With r2SCAN, we obtain for FeCoP (space group P-62m) a permittivity at 633 nm (ε1) of 9.1 and a permittivity at 633 nm (ε2) of 25.
With r2SCAN, we obtain for cubic FeAl2 (space group Fd-3m) (remark: metallic, and in good metals electrons carry most of the heat) a bulk over shear modulus of 1.73, a longitudinal sound speed of 6.76 km/s, a transverse sound speed of 3.86 km/s, a mean sound speed of 4.29 km/s, a Debye temperature of 535 K and a minimum lattice thermal conductivity of 1.4 W/(m K).
Calculations on orthorhombic Fr3WH7 (space group Fmm2) with r2SCAN yield a net magnetic moment of 0.00 μB/atom.
With r2SCAN, we obtain for rhombohedral Y6TeS12 (space group R-3) a calculated band gap of 0.00 eV.
With r2SCAN, we obtain for orthorhombic La3Ga3Al8 (space group Immm) a nearest neighbours (Ga–Al) of 2.61 Å, a nearest neighbours (Al–Al) of 2.66 Å, a nearest neighbours (La–Ga) of 3.21 Å and a nearest neighbours (La–Al) of 3.28 Å.
With r2SCAN, we obtain for L12 PdPt3 a nearest neighbours (Pd–Pt) of 2.78 Å.
Calculations on trigonal Zr10Ge6C (space group P-31m) with r2SCAN yield a volume of 18.7 Å³/atom.
Calculations on monoclinic Au2InGa (space group P21/m) with r2SCAN yield a resistivity times mean free path along worst axis of 15.3 ×10⁻¹⁶ Ω m².
Calculations on CaMg2SnCl8 (space group P2/m) with r²SCAN+rVV10 yield a calculated band gap of 3.78 eV.
Calculations on orthorhombic Cs2HgI (space group Cmcm) with r²SCAN+rVV10 yield a calculated band gap with spin-orbit coupling of 0.00 eV.
With r²SCAN+SOC, we obtain for AgPt2S4 (space group P2/m) a valence spin splitting of 0.00 meV, a valence spin splitting coefficient α of 0.00 eV Å, a conduction spin splitting of 0.00 meV and a conduction spin splitting coefficient α of 0.00 eV Å.
Calculations on HgSiPH (space group P3m1) with r²SCAN+rVV10 yield a calculated least direct gap with spin-orbit coupling of 1.73 eV.